First-principles data

| Compound | Space group | Case | Functional | Remark | Result |
|---|---|---|---|---|---|
| single P atom interacting with a perfect free-standing monolayer of 1H-WSe2 | - | - | HSE06-D3(BJ) on r2SCAN+rVV10 geometries | r2SCAN+rVV10 missed the one such barrier measured; bonds of the sheet break open; a trap on the path costs more to leave; the atom probably desorbs more easily than it passes; partly strain, at r2SCAN+rVV10's lattice constant | penetration barrier through the sheet from the landing site 2.03 eV |
| Nb substituting for Ta in amorphous Ta39Al14N47 | - | site average | r2SCAN | a learned potential made the glass | Bader partial charge of niobium 1.30 e; Nb Bader volume 14.0 Å3; m_Nb 0 μ_B; distance from Nb to its nearest neighbor 2.10 Å |
| Fe | Im-3m, cubic | pure shear stress on the (123) plane in the [11-1] direction | RPBE | functionals differ widely for this metal | true shear stress at a shear strain of 19.2% 8.49 GPa; true shear stress at a shear strain of 20.1% 8.41 GPa; true shear stress at a shear strain of 21% 8.03 GPa |
| Al2Pt | Fm-3m, cubic | unsupported nanowire of diameter 0.47 nm with its axis along [100], made, periodic Al4Pt2 cell of 6 atoms, current parallel to the wire, at 300 K | RPBE on rescaled r2SCAN geometries | not checked against measurements | ballistic Landauer conductance 1.97 G₀; Sharvin conductance per unit area 0.853 ×10¹⁵ S/m²; area-normalized ballistic conductance relative to bulk 0.949; CRTA conductivity divided by the bulk value at identical τ 0.656 |
| clean Ru(0001) surface | - | band of the symmetric Ru-C stretch of C bonded to two C and three Ru (mixed with the Ru-C stretch of CH bonded to two C and Ru; one mode per cell) at the reacting site after the step C5H5* → C5H4* + H* (earlier: Cp is adsorbed alone), cell area 1.0 nm² | PBEsol | not checked against measurements; the product may have lower forms | integrated IR absorption intensity per cell, polarised along the surface normal 2.4 km/mol |
| reactant complex of the gas-phase protolysis Ni(tmeda)Cl2 + HN(CH3)2 → Ni(N(CH3)2)(tmeda)Cl + HCl | - | triplet; tmeda: tetramethylethylenediamine | PW6B95-D3(BJ)//ωB97X-D3(BJ) (ωB97X-V for some structures) | not checked against measurements | 298 K enthalpy referenced to the isolated reactants -76.1 kJ/mol |
| isolated Pb atom on free-standing monolayer 1H-MoS2 with one ring bounded by three vacant S columns | - | adsorption minimum, periodically repeated 75-atom sheet | HSE06+rVV10 on r2SCAN+rVV10 geometries | - | E_HOMO vs. vacuum level on the side with the atom -6.02 eV; LUMO level, with the atom-side vacuum level as zero -4.66 eV |
| HfO2(-111) (monoclinic), bare then modified, O ⟶ 2 F at 1.5 nm⁻² | - | recoil ejection of HfF from the surface, outward-normal kick to the whole HfF group incl. shared ligands, 6 Hf-O and 1 F-Hf bonds to the surface, Hf 1.93 Å below the highest atom, 1.31 nm² cell, 0 K, one trajectory, 25.41 eV recoil | r2SCAN molecular dynamics | - | potential energy gain after 10.3 fs 1.66 eV; potential energy gain after 21.68 fs 3.72 eV; potential energy gain after 33.74 fs 5.38 eV; potential energy gain after 46.84 fs 7.41 eV; potential energy gain after 59.18 fs 8.29 eV; potential energy gain after 73.9 fs 9.29 eV |
| Os | P63/mmc, hexagonal | iridium diffusion via vacancies, occupying the Os lattice site, associated with a missing Os atom | r2SCAN | this method missed its lab check on differences between solutes | activation energy for diffusion including vacancy formation, thermal equilibrium vacancies 6.33 eV; Q at fixed vacancy concentration 3.06 eV |
| the aqueous conversion of [Ru(C5H7O2)(OH)3(H2O)] (octahedral, triplet, ligand bound by 2 carbonyl O) to [Ru(C5H7O2)(OH)3(H2O)] (octahedral, singlet, ligand bound by 2 carbonyl O) | - | ligand, in any protonation state: acetylacetonate | PBE0-D3(BJ)/SMD//B3LYP-D4 with no outer waters | not checked against measurements | standard ΔG at 25 °C 31.2 kJ/mol |
| SiH3Cl adsorbed on Si-terminated NbSi2(10-12) precovered with 16.3 F per nm² | - | 1.53 nm² cell | rev-vdW-DF2 | this method missed its lab check on clean surfaces; the surface itself rearranges; an adsorbed state may be short-lived; it may split as it lands; the layer has a lower arrangement that the search missed; may include a further rebuilding of the surface; it binds differently on the clean surface | change in E_ads with respect to the pristine surface (positive = less strongly bound) 0.73 eV |
| beta-Ga2O3 | C2/m, monoclinic | iron substituting for gallium adjacent to a hydrogen interstitial (Fe_Ga–H_i), charge 0, spin 2, on the Ga site with 6 O at a mean 2.00 Å, about C1 symmetry, nucleus: Fe with 6 O at 1.99 to 2.30 Å, part of the defect and with the most spin | HSE06 | - | net spin within the atom's Voronoi cell 3.705 electrons; integrated s spin density inside the atomic PAW sphere 0.018 electrons; PAW-sphere p spin population of the atom 0.017 electrons; N_d↑ − N_d↓ in the atom's PAW sphere 3.636 electrons |
| β-Si3N4(0001) passivated by 6.0 NH2 and 6.0 NH per nm² | - | etch step (*N)2(*NH)SiF + HF(g) + NH3(g) → (*N)(*NH)SiF2 + *NH + NH3(g) (HF breaking the Si-N back bond (to *N), with NH3 as the proton's relay), 1.50 nm² surface cell | ωB97M-V//r2SCAN+rVV10 | r2SCAN+rVV10 missed its lab check on barriers; a higher saddle may lie on the way; the saddle covers only a later part of the step | E_a from the adsorbed state 1.17 eV; transition-state energy relative to the separated reactants 0.11 eV |
| H interstitial in the interfacial region of Al2O3 on As-terminated (001) GaAs | - | 8.8 Å into the GaAs from interface 1, the upper As-terminated (001) face of GaAs against Al2O3, bonded to 1 As + 1 Ga at charge +1, bonded to 1 Ga at charge -1 | HISS | one site in one model; a metastable level in HSE06; the same calculation in HSE06 missed its lab check | ε(+1/0) − E_VBM, GaAs 1.45 eV; ε(0/-1) − E_VBM, GaAs 0.59 eV |
| amorphous SiBCN with 8 at.% H (Si28B24N54C8H10 model) | - | reaction B-C + CH3OH → B-OCH3 + H-C of one molecule with one B-C bond, single typical site: bond length 1.6 Å, B under attack with 2 N and 1 C neighbors, departing C with 2 B and 2 Si neighbors at 92°, 118° and 121° to the bond | r2SCAN+rVV10 | the glass is a bond-switching model; other bonds change too; this glass's gap and easiest reactions may be those of defects | ZPE correction to the energy of the reactant complex (relative to the isolated molecule and pristine glass) 0.09 eV |
| solid Cd(C6H12N2)(Me)2 (C6H12N2 has SMILES C1CN2CCN1CC2) | - | molecular crystal, space group Pnma, 4 formula units per primitive cell | rev-vdW-DF2 | this method missed its lab check on differences between like compounds | zero-point energy contribution to the sublimation enthalpy -2.7 kJ/mol |
| amorphous mixed oxide of indium, gallium and zinc in the atomic proportions 10:1:1 | - | O atom (bonded to 3 In; 3.18 Å from the defect) at an O vacancy with one H 3.6 Å away (charge -1; as H on metal; the missing O was bonded to 3 In and 1 Zn; the metals nearest to the vacant site are In at 1.7 Å, In at 2.0 Å, In at 2.3 Å, In at 3.5 Å and In at 3.9 Å) | r2SCAN | such values missed their lab check; a learned potential made the glass; it may ionize in a larger cell; metals trap two of the electrons, and in HSE06 such forms are almost never as stable as charge +1 | electric quadrupole coupling constant C_Q of the O-17 nucleus 5.16 MHz; EFG asymmetry parameter η 0.84 |
| NbN | P-6m2, hexagonal | silver diffusion via vacancies, occupying the N lattice site, associated with a missing N atom | optB86b-vdW on r2SCAN geometries | not checked against measurements; the host rearranges differently round the pair and the lone vacancy | solute–vacancy binding energy (positive = attractive) 0.81 eV |
| YAG (Y3Al5O12) | Ia-3d | interstitial K | DD-RSH-CAM | a lower state may be missing; the carriers may be the host's own; this method missed its lab check on levels | luminescence band width at 300 K for capture of a hole by the defect with charge 0 0.70 eV |
| reaction Ti(CH3)2(Cp)* → Ti(CH3)(Cp)* + CH3* on Si/Ti-terminated C54-TiSi2(131) (axes a < b < c) | - | - | r2SCAN+rVV10//rev-vdW-DF2 | this method puts whole depositions too far uphill | energy change of the surface reaction, each species adsorbed on its own -0.50 eV |
| hexagonal La2O3 | P-3m1, trigonal | silicon substituting for lanthanum (Si_La), total magnetic moment 0 μB for q = +1 and 1 μB for q = 0 | HISS | one charge is never the lowest (negative U); depends on the cell's size; the host also self-traps holes; such values missed their lab check | E_em for hole capture at q = 0 (vertical, if radiative) 4.25 eV |
| Mn4 cluster on Al(111) | - | lowest-energy 3D or upright configuration | r2SCAN+rVV10 | - | minimum Mn-Mn interatomic distance in the cluster 2.53 Å; distance to the nearest surface Al atom 2.50 Å; net spin magnetization of the cluster by Hirshfeld partitioning 1.3 μ_B; binding energy of the cluster to the surface, relative to the free cluster in the same frozen geometry (positive if bound) 5.77 eV |
| AlN | - | lithium substituting for aluminum adjacent to a hydrogen interstitial (Li_Al–H_i), charge +1, spin 1, about Cs symmetry, nucleus: N with 4 Al at 1.88 to 1.90 Å, 2.92 Å from the atom with the most spin, mean of 2 alike | HSE06 | the ground state is unsure | PAW-sphere p spin population of the atom 0.028 electrons |
| TiSi | Pnma, orthorhombic | Rh dissolved, chemical potentials bounded by the elemental phases or spontaneous vacancy formation, competing compounds not considered | r2SCAN | this method missed its lab check | equilibrium E_a for Ti-vacancy-assisted diffusion from the ground-state site, Ti-rich 8.29 eV; equilibrium activation energy for diffusion by the Ti vacancy mechanism, relative to its most stable site (Si-rich limit) 4.60 eV |